First-principles data

1. ordered W0.5Mo0.5STe (P21/m, No. 11), substitutional Sc on the Mo site, on 1 of 4 sublattice sites: LDA (remark: doubtful: it includes the strain energy of another functional's geometry) substitution energy -1.10 eV
2. barium copper oxide BaCu2O2 (I41/amd, No. 141), substitutional Sr on the Ba site, on 1 of 6 sublattice sites: PET-OMat-S (machine-learned potential) substitution energy -0.18 eV
3. cubic perovskite SrSiO3, substitutional Bi on the Si site, on 1 of 8 sublattice sites: r²SCAN+D3(BJ)-ATM (remark: doubtful: the cell isn't fully relaxed) substitution energy 6.77 eV
4. intermetallic Ni5Al3 (Cmmm, No. 65), substitutional Fe on the Al site (next to 4 Al and 8 Ni), on 1 of 12 sublattice sites: PBEsol substitution energy 1.48 eV